Computed values

ZB gallium arsenide, nearest-neighbor O<sub>As</sub>–V<sub>Ga</sub> pair, charge 0, spin 1, about Cs symmetry, nucleus: As with 3 Ga at 2.44 to 2.47 Å, 3.61 Å from the atom with the most spin / HSE (remark: the isotropic part lacks core polarization; in a test radical the isotropic part was over 25% off the all-electron value) / ⁷⁵As hyperfine principal component A<sub>1</sub> (ordered by increasing magnitude): 200 MHz / principal HFCC A(⁷⁵As), intermediate in magnitude: 203 MHz / ⁷⁵As principal hyperfine coupling constant of largest magnitude: 380 MHz